LiMnAlAs2 (space group P-4m2); r2SCAN linear response, mean field; mean-field Néel temperature T_N from linear-response theory: 802 K
Cs2MnBr5 (space group P4/mmm), transition: Néel; r2SCAN linear response, mean field; mean-field Néel temperature T_N from linear-response theory: 196 K
CoNa2S2 (space group P-4m2, no. 115); r2SCAN linear response, mean field; mean-field Néel temperature T_N from linear-response theory: 310 K
AlMnIr2 (space group R-3m, no. 166), transition: Néel; r2SCAN linear response; mean-field Néel temperature T_N from linear-response theory: 535 K
Mn3KAsTe2 (space group Immm, no. 71), transition: Néel; r2SCAN linear response, mean field; mean-field Néel temperature T_N from linear-response theory: 1043 K
CsFeO2 (space group Cmce), transition: Néel; r2SCAN linear response, mean field; mean-field Néel temperature T_N from linear-response theory: 1348 K
MnLiP (space group Pnma, no. 62), transition: Néel; r2SCAN linear response; mean-field Néel temperature T_N from linear-response theory: 975 K
MnCaO3 (space group Pm-3m, no. 221); r2SCAN linear response, mean field; mean-field Néel temperature T_N from linear-response theory: 330 K
BeMnBaAs2 (space group I-4m2, no. 119); r2SCAN linear response, mean field; mean-field Néel temperature T_N from linear-response theory: 753 K
MnNi2Se3 (space group P-6m2, no. 187); r2SCAN linear response, mean field; mean-field Néel temperature T_N from linear-response theory: 727 K
layered perovskite NiRb2F4, transition: Néel; PBE+U linear response, mean field; mean-field Néel temperature T_N from linear-response theory: 173 K
RuAuF6 (space group P-1, no. 2); r2SCAN linear response, mean field; mean-field Néel temperature T_N from linear-response theory: 208 K
AlMnNaAs2 (space group P-4m2, no. 115); r2SCAN linear response, mean field; mean-field Néel temperature T_N from linear-response theory: 710 K
Li2MnN2 (space group Ibam); r2SCAN linear response, mean field; mean-field Néel temperature T_N from linear-response theory: 1716 K
Ti2CsICl4 (space group C2/m, no. 12), transition: Néel; r2SCAN linear response, mean field; mean-field Néel temperature T_N from linear-response theory: 445 K
LTO CuLa2O4, transition: Néel; r2SCAN linear response, mean field; mean-field Néel temperature T_N from linear-response theory: 462 K
PdNiRb2F6 (space group P4/mmm, no. 123); r2SCAN linear response, mean field; mean-field Néel temperature T_N from linear-response theory: 719 K